With r2SCAN meta-GGA, we obtain for Ge on Al's site next to a vacancy of O in α-Al2O3 in R-3c (net spin 0 μB at charge +3 and 1 μB at charge +2, in a metastable form at charge +3) (remark: one charge is never the lowest (negative U); the pair isn't bound at some charges; such energies were too low in their lab check) a vertical emission energy if radiative (electron capture at charge +3) of 4.08 eV and a vertical photoionization energy (hole release from charge +3) of 3.07 eV.

Calculations on an adsorbed Ti monomer on ML 1T-ZrS₂ with transition-state theory on HSE06//r2SCAN+rVV10 with r2SCAN+rVV10's prefactor (remark: the same calculation in r2SCAN+rVV10 missed its lab check on barriers; the program warned about an electronic state; may depend on the cell and k-mesh) yield a rate per path of hopping in the easiest direction (25 °C) of 4.5e-05 s⁻¹, a rate per path of hopping in the easiest direction (100 °C) of 0.13 s⁻¹, a rate per path of hopping in the easiest direction (250 °C) of 1100 s⁻¹ and a rate per path of hopping in the easiest direction (400 °C) of 170000 s⁻¹.

Calculations on a substitutional Au impurity at the Mg site in periclase (MgO) (in the q = -1 charge state) with r2SCAN meta-GGA yield a Bader charge of O (mean over 6 atoms 2.3 Å from the defect's centre) of -1.56 e, a Bader charge of Mg (mean over 9 atoms 3.0 Å from the defect's centre) of 1.67 e and a Bader charge of Mg (mean over 4 atoms 4.3 Å from the defect's centre) of 1.66 e.

Calculations on the reaction Hf* + 4 F* → Hf vacancy + HfF4(g) at a top Hf atom (originally bonded to 6 F; already out on the surface, 6.3 Å from its lattice site) on fluorinated monoclinic HfO₂(1̄11) surface at a F coverage of 18.3 nm⁻² (on a reconstructed surface, cell area 1.31 nm²) with rev-vdW-DF2//r2SCAN+rVV10 (remark: not checked against measurements; the surface has many rebuilt forms, and lower ones may exist; the surface is metastable, as it has a lower form) yield a desorption energy of the etch product of 2.02 eV.

Calculations on an O atom (bonded to 2 Ga and 2 Zn; 2.90 Å from the defect) at an O vacancy holding one H (charge -1; as H on metal; the missing O was bonded to 2 Ga and 1 Zn; nearest metals Ga at 1.4 Å, Zn at 1.8 Å, Ga at 2.2 Å, Ga at 3.1 Å and Ga at 3.2 Å) in amorphous Ga-Zn oxide (Ga:Zn = 2:1) with r2SCAN meta-GGA (remark: not checked against measurements; a learned potential made the glass; metals trap two of the electrons; without the cell's charged background, about 0.2 eV higher per unit of positive charge; with the core hole its sign may differ) yield an initial-state O 1s binding-energy shift (relative to its element's mean in the defect-free film) of 0.04 eV and an initial-state O 1s binding-energy shift (relative to the same atom without the defect) of 0.12 eV.

Calculations on the gas-phase ligand exchange Sn(CH3)2Cl2 + Al(CH3)3 → Sn(CH3)3Cl + Al(CH3)2Cl with transition-state theory with Eckart tunneling on r2SCAN-D4//ωB97X-D3(BJ) (remark: not checked against measurements; overstated, as the saddle lies below the reactants) yield a log10 of the rate constant in cm³ molecule⁻¹ s⁻¹ (100 °C, high-pressure limit) of -16.4, a log10 of the rate constant in cm³ molecule⁻¹ s⁻¹ (200 °C, high-pressure limit) of -16.1, a log10 of the rate constant in cm³ molecule⁻¹ s⁻¹ (300 °C, high-pressure limit) of -15.9 and a log10 of the rate constant in cm³ molecule⁻¹ s⁻¹ (400 °C, high-pressure limit) of -15.8.

Calculations on the recoil ejection of OH from the surface of α-cristobalite SiO2(101) with 2.4 OSiMe3 and 2.4 OH per nm² (kick along the outward normal to the group OH as a whole, which has 1 O-Si bond to the surface and whose O lies 4.38 Å below the highest atom, 1.63 nm² cell at 0 K) with PBEsol on r2SCAN geometries (remark: not checked against measurements) yield a frozen-atom removal energy (to take neutral OH far away with every atom frozen) of 6.29 eV.

Calculations on an O vacancy in amorphous Sn-Zn oxide (Sn:Zn = 2:1) (mean over sites) with HISS + transition-state theory with r2SCAN prefactors (remark: a learned potential made the glass; not checked against measurements; only 4 of 12 sites gave a value; in r2SCAN it would probably ionise first at most sites; a larger cell would probably lower r2SCAN's barrier at most sites) yield a log10 of the lowest-barrier hop's rate per second (charge 0, the vacancy moves, at 100 °C) of -23.3, a log10 of the lowest-barrier hop's rate per second (charge 0, the vacancy moves, at 250 °C) of -12.5 and a log10 of the lowest-barrier hop's rate per second (charge 0, the vacancy moves, at 400 °C) of -6.4.

With RPBE, we obtain for O diffusion along the Σ17 (530)[001] symmetric tilt grain boundary in bcc Mo (remark: the same calculation in r2SCAN missed its lab check) a segregation energy from its most stable site in bulk Mo (negative if bound) of -2.09 eV.

With optB86b-vdW, we obtain for a bilayer of α-In2Se3-type Al2Te3 (fourfold side up) on α-In2Se3-type Al2Te3 (fourfold side down) sliding from AbBcA BcAaB to AbBcA CaBbC stacking (sites labeled bottom to top, uppercase for anions and lowercase for cations) (remark: not checked against measurements; sensitive to the choice of valence shells; a change to the β form may be easier than sliding) a sliding barrier (out of AbBcA BcAaB stacking) of 30.77 meV per unit cell, a sliding barrier per area (out of AbBcA BcAaB stacking) of 2.124 meV/Å² and a sliding barrier (out of AbBcA CaBbC stacking) of 13.68 meV per unit cell.

With r2SCAN+rVV10, we obtain for the reaction S-S + HCl → S-Cl + H-S of one molecule with one S-S bond in GeS₂ with an amorphous structure (at one 2.06 Å bond picked as typical, with the attacked S bonded to 1 S and 1 Ge, and the leaving S to 1 S and 1 Ge at an angle of 94° to the bond, in the product) (remark: a learned potential made the glass) a Bader charge of the attacked S of -0.10 e, a Bader charge of the leaving S of -0.29 e, a Bader charge of the molecule's Cl of -0.31 e and a Bader charge of the transferred H of 0.03 e.

With DD-r2SCAN, we obtain for substitutional Te next to substitutional B in Si-I (net spin moment: 0 μB for charge +1, 1 μB for charge 0) (remark: depends on the cell's size; such values missed their lab check) an emission width at 0 K (electron capture at charge +1) of 0.07 eV and an emission width at 0 K (hole capture at charge 0) of 0.08 eV.

With r2SCAN-D4//ωB97X-D3(BJ), we obtain for an intermediate of the gas-phase ligand exchange PtH(CH3)2Cp + AlH3 → PtH2(CH3)Cp + AlH2(CH3) (singlet, with both the old and the new bonds) (remark: not checked against measurements) an enthalpy at 298 K relative to the separated reactants of -49.1 kJ/mol.

With r2SCAN on HSE06 geometries, we obtain for H at an interstitial site next to a substitutional Ca impurity at the Hf site in monoclinic HfO₂ (charge 0, spin 1/2, about C1 symmetry, nucleus: Hf with 7 O at 2.07 to 2.16 Å, 2.07 Å from the atom with the most spin) (remark: this charge is never the stable one; the isotropic part lacks core polarization) an isotropic ¹⁷⁷Hf hyperfine coupling a of -21.6 MHz and an axial ¹⁷⁷Hf hyperfine coupling b (A∥ = a + 2b) of 0.79 MHz.

Calculations on Rh on Si's site in 3C-SiC in F-43m (3C polytype, charge -1, spin 1, about Cs symmetry, nucleus: C with 4 Si at 1.87 to 1.89 Å, 4.78 Å from the atom with the most spin, mean of 4 alike) with PBEsol on HSE06 geometries (remark: the ground state is unsure) yield an isotropic ¹³C hyperfine coupling a of 12.4 MHz, an axial ¹³C hyperfine coupling b (A∥ = a + 2b) of 0.68 MHz and a net spin on the atom (in its Voronoi cell) of 0.017 electrons.

Calculations on an O atom (neighbours Ga at 1.86 Å (which has 4 O), In at 2.09 Å (5 O), In at 2.22 Å (5 O); 2.57 Å from the defect) at an O vacancy (charge 0; the missing O was bonded to 3 In and 1 Ga; nearest metals Ga at 1.6 Å, In at 2.0 Å, In at 2.3 Å, In at 2.7 Å and Ga at 3.4 Å) in amorphous In-Ga mixed oxide with a molar In-to-Ga ratio of 3:1 with r2SCAN meta-GGA (remark: such values missed their lab check; a learned potential made the glass; it may ionize in a larger cell) yield a quadrupole coupling C_Q of ¹⁷O of 5.13 MHz and a field-gradient asymmetry η of 0.48.

Calculations on Fe transport along the coincidence interface of Cu(111) with β-Si₃N₄(0001) (commensurate 9:1 interface supercell, rotated 0°, Si₃N₄ strained -0.3%/-0.3%) with RPBE (remark: the same calculation in r2SCAN missed its lab check; an idealized interface) yield an activation energy including any defect formation (along [-101]) of 1.91 eV and an activation energy including any defect formation (along [1-21]) of 1.91 eV.

Calculations on a free-standing 1.02 nm diameter [10-10] nanowire of Ti in P6₃/mmc, No. 194 (longitudinal transport at 300 K, 24 atoms per period) with PBEsol on rescaled r2SCAN geometries (remark: not checked against measurements) yield a ballistic conductance of 4.99 G₀, a ballistic conductance per cross-sectional area of 0.485 ×10¹⁵ S/m², a ratio to the bulk's ballistic conductance per area of 0.769, a ratio to the bulk's conductivity (at the same constant relaxation time) of 0.335 and a share of the ballistic conductance in the better-conducting spin channel of 50 %.

Calculations on a substitutional Br impurity at the O site in cubic SrTiO₃ (atoms exchanged with reservoirs of the pure elements) with HSE06 hybrid DFT (remark: not checked against measurements) yield a formation energy with Fermi level in mid gap of 3.92 eV, a most stable charge with Fermi level in mid gap of 1 e and a formation energy with Fermi level at valence band top (charge +1) of 2.25 eV.

Calculations on N_O near the a-HfO₂/a-InGa₃Zn₂O₈ interface (0.1 Å into the amorphous InGa3Zn2O8 from interface 1, at a site bonded to 2 Hf + 1 In, Fermi level at the VBM of amorphous InGa3Zn2O8, against N2 molecules and O2 molecules) with r2SCAN meta-GGA (remark: one site in one model; includes a wider rearrangement of the stack; not converged with the cell's size; its depth differs with its charge; not checked against measurements) yield a formation energy (charge +1) of 2.71 eV.

Calculations on CHOH on Rh(211) with 5.6 preadsorbed Cl atoms per nm² (lateral cell area: 1.07 nm²) with r2SCAN+rVV10//rev-vdW-DF2 (remark: the same calculation in rev-vdW-DF2 missed its lab check on clean surfaces; an adsorbed state may be short-lived; the slab's lower magnetic state isn't used) yield a change in adsorption energy from the clean surface (positive if weaker) of 0.36 eV.

With PBEsol ΔSCF on r2SCAN+rVV10 geometries, we obtain for a Cl atom (bonded to Si; one of 4 alike) of intact adsorbed Si2Cl6 on clean AlN(101̄0) surface (adsorbed at a surface density of 1.08 × 10¹⁴ per cm²) (remark: not checked against measurements; at best metastable, as a reacted form is lower) a core-level Cl 2p3/2 binding-energy shift (relative to Cl bonded to Si in gaseous Si2Cl6) of -0.63 eV.

With r2SCAN+rVV10 with HSE06 band edges, we obtain for a substitutional Zr impurity at the Cd site in ordered Mg₀.₇₅Cd₀.₂₅Te in P4̄3m, No. 215 (chemically ordered alloy) (remark: spin-orbit coupling matters here, and is left out; less sure for a partly filled d or f shell; the host's gap may be too narrow) a transition level above valence band (+2/+1) of 1.11 eV, a transition level below conduction band (+2/+1) of 1.64 eV, a transition level above valence band (+1/0) of 1.95 eV and a transition level below conduction band (+1/0) of 0.80 eV.

With PBEsol on HSE06 geometries, we obtain for As on N's site next to Mn on Ga's site in wurtzite GaN in P63mc (charge -1, spin 5/2, about C3v symmetry, nucleus: Ga with 3 N at 1.94 to 1.95 Å and 1 As at 2.25 Å, 3.84 Å from the atom with the most spin, mean of 3 alike) (remark: the isotropic part lacks core polarization) an isotropic ⁶⁹Ga hyperfine coupling a of 14.8 MHz and an axial ⁶⁹Ga hyperfine coupling b (A∥ = a + 2b) of 0.96 MHz.

With HSE06 on r2SCAN+rVV10 geometries, we obtain for Sr,Mo co-doped antipolar orthorhombic Pbca ZrO₂ with 6.25% Sr and 6.25% Mo on the cation sites (fully relaxed, single Zr₂₈Sr₂Mo₂O₆₄ SQS) (remark: not checked against measurements) a theoretical band gap (counting any defect levels) of 3.10 eV.

Calculations on the gas-phase dissociative ionization e⁻ + Co(CO)2(NO)(PMe3) → Co(CO)(NO)(PMe3) + CO⁺ + 2 e⁻ with B2GP-PLYP-D3(BJ)//ωB97X-D3(BJ) (remark: not checked against measurements) yield a thermochemical threshold energy at 0 K of 15.72 eV.

With r2SCAN+rVV10, we obtain for a lone Nb adatom on stepped Al(111) at the B step (triangular microfacet) (remark: this method missed its lab check on barriers; the adatom is metastable, as it's lower once it enters or rearranges the surface; it may sink or react before it hops) a hopping barrier on the upper terrace of 0.125 eV.

Calculations on interstitial Ga in V2N in P-31m with RPBE on r2SCAN geometries (remark: not checked against measurements) yield a solution energy (against bulk Ga) of 4.93 eV.

With HSE06 on r2SCAN geometries, we obtain for an O atom (bonded to 3 In and 1 Zn at 2.02 to 2.28 Å) in amorphous mixed oxide of indium, gallium and zinc in the atomic proportions 4:1:1 (quenched structure 6, no defects) (remark: such values missed their lab check; a learned potential made the glass) a quadrupole coupling C_Q of ¹⁷O of 2.95 MHz.

Calculations on the reaction Ru(EtCp)(dmpd)* → Ru(CH3C(CH)CHC(CH2)CH3)(EtCp)* + H* on Ru(10-15) precovered with 1.2 (EtCp) per nm² (1.69 nm² cell, dmpd: 2,4-dimethylpentadienyl) with r2SCAN+rVV10//rev-vdW-DF2 (remark: the same calculation in rev-vdW-DF2 missed its lab check on clean surfaces' barriers) yield an activation barrier from the adsorbed reactant of 0.40 eV, an energy of the transition state relative to the gas-phase reactant of -3.87 eV and an energy of the transition state less that on the clean surface, both relative to the gas of 0.47 eV.

Calculations on a free-standing 1.18 nm thick (100) film of Mo₃Al in Pm3̄n, No. 223 (thickness: 9 atomic layers, termination: Al/Mo on each face, T = 300 K, J ∥ more conductive in-plane <100> axis) with r2SCAN meta-GGA (remark: not checked against measurements) yield a ballistic conductance per width (Fermi level shifted by -0.2 eV) of 10.4 G₀/nm, a ballistic conductance per width (Fermi level shifted by -0.1 eV) of 12.0 G₀/nm, a ballistic conductance per width (Fermi level shifted by +0.1 eV) of 12.2 G₀/nm and a ballistic conductance per width (Fermi level shifted by +0.2 eV) of 12.0 G₀/nm.

Calculations on a substitutional Ti impurity at the La site in A-type La₂O₃ (charge +2, spin 1/2, about Cs symmetry, nucleus: O with 1 Ti at 1.83 Å and 3 La at 2.57 to 2.79 Å, 2.97 Å from the atom with the most spin, mean of 2 alike) with HSE06 hybrid DFT yield a principal ¹⁷O hyperfine value (smallest in size) of 0.05 MHz, a principal ¹⁷O hyperfine value (middle in size) of 0.26 MHz, a principal ¹⁷O hyperfine value (largest in size) of -16.0 MHz and a core-polarization part of the isotropic ¹⁷O hyperfine coupling of 4.51 MHz.